Simulation summary

TASK on r2SCAN geometries predicts that SnO2 (P42/mnm) with Ta on 4.17% of the Sn sites (1.1×10²¹ cm⁻³) (periodic array of neutral dopants, at the undoped r2SCAN lattice, no spin-orbit coupling) (remark: the same calculation in HSE06 missed its lab check) has a c-axis optical effective mass of the undoped host at the same electron density in the rigid-band approximation of 0.366 m0 and a free-carrier optical mass for light polarized perpendicular to c (rigid-band host, equal electron concentration) of 0.442 m0.

HSE06 on r2SCAN geometries gives ZnO (P63mc) with Ga on 6.25% of the Zn sites (2.6×10²¹ cm⁻³) (periodic array of neutral dopants, at the undoped r2SCAN lattice, no spin-orbit coupling) (remark: this method missed its lab check) a c-axis optical effective mass of the undoped host at the same electron density in the rigid-band approximation of 0.538 m0 and a free-carrier optical mass for light polarized perpendicular to c (rigid-band host, equal electron concentration) of 0.557 m0.

HSE06 on r2SCAN geometries gives Si3Ge (space group P-4m2) with 12.5% of the Ge atoms replaced by Sb (1.5×10²¹ cm⁻³) (ordered alloy, periodically repeated neutral dopants, lattice constants fixed at the undoped r2SCAN values, no SOC) (remark: this method missed its lab check) a c-axis optical effective mass of the undoped host at the same electron density in the rigid-band approximation of 0.470 m0 and a free-carrier optical mass for light polarized perpendicular to c (rigid-band host, equal electron concentration) of 0.435 m0.

TASK on r2SCAN geometries predicts that 4H-SiC (P63mc) with Al on 2.78% of the Si sites (1.3×10²¹ cm⁻³) (periodic array of neutral dopants, site beside 4 C (hexagonal), at the undoped r2SCAN lattice, site symmetry 3m, no spin-orbit coupling) (remark: the same calculation in HSE06 missed its lab check; another form is close in energy, and other methods may prefer it) has an optical effective mass along c of the undoped host in the rigid-band approximation at the same hole concentration of 0.923 m0 and a Drude optical mass transverse to c for the rigid valence bands of the undoped host with the same number of holes of 1.07 m0.

HSE06 on r2SCAN geometries gives InGaZnO4 (space group R3m) doped with 3.1×10²¹ cm⁻³ Sn on 25% of the In sites (non-SOC calculation, crystal with distinct Ga and Zn layers, ordered array of charge-neutral dopants, undoped lattice constants from r2SCAN) (remark: this method missed its lab check) a c-axis optical effective mass of the undoped host at the same electron density in the rigid-band approximation of 1.05 m0 and a free-carrier optical mass for light polarized perpendicular to c (rigid-band host, equal electron concentration) of 0.532 m0.

TASK on r2SCAN geometries predicts that O-site-doped ZnO (P63mc, [I]/([I]+[O]) = 2.78%, N_I = 1.2×10²¹ cm⁻³) (periodically doped with neutral impurities, r2SCAN cell parameters from before doping, excluding SOC) (remark: the same calculation in HSE06 missed its lab check) has a c-axis optical effective mass of the undoped host at the same electron density in the rigid-band approximation of 0.447 m0 and a free-carrier optical mass for light polarized perpendicular to c (rigid-band host, equal electron concentration) of 0.467 m0.

TASK on r2SCAN geometries predicts that InGaZnO4 (space group R3m) doped with 3.1×10²¹ cm⁻³ Ge on 25% of the In sites (non-SOC calculation, crystal with distinct Ga and Zn layers, ordered array of charge-neutral dopants, undoped lattice constants from r2SCAN) (remark: the same calculation in HSE06 missed its lab check) has a c-axis optical effective mass of the undoped host at the same electron density in the rigid-band approximation of 1.07 m0 and a free-carrier optical mass for light polarized perpendicular to c (rigid-band host, equal electron concentration) of 0.549 m0.

TASK on r2SCAN geometries predicts that the R3m phase of InGaZnO4 with zirconium impurities occupying 6.25% of the indium lattice sites (7.7×10²⁰ per cm³) (non-SOC calculation, crystal with distinct Ga and Zn layers, ordered array of charge-neutral dopants, undoped lattice constants from r2SCAN) (remark: the same calculation in HSE06 missed its lab check) has a c-axis optical effective mass of the undoped host at the same electron density in the rigid-band approximation of 0.414 m0 and a free-carrier optical mass for light polarized perpendicular to c (rigid-band host, equal electron concentration) of 0.396 m0.